Compound; System; Functional; Remark; Result
InGaZnO4 (amorphous, low density, 5.53 g/cm³); "O atom (neighbours Ga at 1.88 Å (which has 4 O), In at 2.12 Å (5 O), In at 2.18 Å (5 O); 2.89 Å from the defect) at an O vacancy (charge +2; the missing O was bonded to 3 In; nearest metals In at 2.3 Å, In at 2.4 Å, In at 3.0 Å, Ga at 3.5 Å and In at 3.6 Å)"; HSE06 on r2SCAN geometries; "such values missed their lab check; a learned potential made the glass; includes a lasting rearrangement of the glass; the sign means little, as η is near 1"; "nuclear quadrupole coupling constant C_Q of ¹⁷O 4.31 MHz; asymmetry ηQ of the quadrupole coupling tensor 0.97"
gaseous GeCl3(acac); name: (acetylacetonato)trichlorogermane; ωB97M-V//ωB97X-D3(BJ); -; "C(2p) character of the hole left by vertical ionisation 59 %; O(2p) character of the hole left by vertical ionisation 31 %; Cl(3p) character of the hole left by vertical ionisation 5 %; r_rms (ionized orbital, vertical ionization) 1.9 Å"
Pd on Ru(0001) in pseudomorphic registry; -; rev-vdW-DF2; the same calculation in r2SCAN+rVV10 missed its lab check on wetting; "formation energy per atom of monolayer 1 relative to the unstrained bulk metal (negative = wetting) -0.49 eV; energy cost per atom of growing monolayer 2 from strain-free bulk metal 0.03 eV; energy cost per atom of growing monolayer 3 from strain-free bulk metal 0.03 eV; change in surface free energy from the first ML at 0 K, with the metal chemical potential set to the bulk metal -1.24 J/m²; Eb per atom at 1 ML vs. free atoms (positive = bound) 4.51 eV; burial energy per atom of the first monolayer, below the substrate's top layer 0.99 eV"
the reaction CH3NH* → CH3* + NH* on Si-terminated NiSi2(111); -; harmonic transition-state theory on r2SCAN+rVV10//rev-vdW-DF2; the same calculation in rev-vdW-DF2 missed its lab check on barriers; "log10 k_fwd (s⁻¹) at 200 °C -16.7; log10 k_fwd (s⁻¹) at 300 °C -11.6; log10 k_fwd (s⁻¹) at 400 °C -8.0; lg(k_rev/s⁻¹) at 300 °C, site-normalised, unit coverages -10.0"
reaction Co(tmeda)* → Co* + tmeda* on Co/Si-terminated CoSi(100); tmeda: tetramethylethylenediamine; rev-vdW-DF2; DFT didn't follow the whole path; "length of the breaking Co-N bond in the transition state 2.96 Å; magnitude of the TS imaginary frequency with the slab atoms held fixed 45 cm⁻¹; q_Bader(ads) at the TS 0.12 e; ZPE correction to the forward barrier -0.03 eV"
pristine (001) facet of monoclinic-phase HfO2; ordered monolayer of the amine C12H27N (R-NH2 → RNH2*, R = dodecyl); optB88-vdW on rev-vdW-DF2 geometries; "not checked against measurements; a small difference, which magnifies errors; at one density or more, includes a rearrangement of the surface"; reaction energy per additional molecule as coverage goes from 2.53 to 3.79 nm⁻² (negative if favourable) -2.9 eV
elementary step CoH(PF2)(PF3)* → Co(PF2)(PF3)* + H* at the Al/Co-terminated (110) surface of CoAl; -; harmonic transition-state theory on optB88-vdW//rev-vdW-DF2; the same calculation in rev-vdW-DF2 missed its lab check on barriers; "log10 k_fwd (s⁻¹) at 200 °C 12.2; log10 k_fwd (s⁻¹) at 300 °C 12.4; log10 k_fwd (s⁻¹) at 400 °C 12.6; lg(k_rev/s⁻¹) at 300 °C, site-normalised, unit coverages 12.1"
amorphous Ga-Zn mixed oxide with a molar Ga-to-Zn ratio of 1:5; "Zn atom (bonded to 3 O; 3.36 Å from the defect) at interstitial H (charge +1; as a hydroxyl; nearest metals Zn at 2.3 Å, Zn at 2.4 Å, Zn at 2.5 Å, Zn at 2.7 Å and Zn at 2.7 Å)"; r2SCAN meta-GGA; "such values missed their lab check; a learned potential made the glass; includes a lasting rearrangement of the glass"; "⁶⁷Zn NMR quadrupolar coupling parameter C_Q 53.0 MHz; asymmetry ηQ of the quadrupole coupling tensor 0.37"